Computed values

CaMg3Ti4O12 (Im-3) by r2SCAN+U -> V/N 10.3 Å³/atom
Co3P6O20 (C222_1) by r2SCAN+U -> heat of formation -1.99 eV atom⁻¹
ordered Mg0.5Zn0.5Se0.5S0.5 (P3m1) by r²SCAN -> largest principal value of the r2SCAN BTE lattice thermal conductivity tensor at 300 K 18.91 W/(m·K), κL(isotopically pure)/κL(natural) − 1 (r2SCAN, 300 K) 5.0 %
Ag2HgSnTeS3 (Cm) by r2SCAN+rVV10 -> hardening of the highest Raman-active phonon for 1% linear compression 13.8 1/cm